Computed values

According to optB86b-vdW, tetragonal MgB2H8 (space group P42nm) (+0.5% isotropic strain within the (100) plane) has a harmonic mean of the directional hole effective masses of 1.951 m_0. According to GW (G₀W₀@PBE), hexagonal MoSeTe (space group P-6m2) (applied [11-20]–[1-100] shear of +3.6%) has a calculated min. direct gap of 0.888 eV.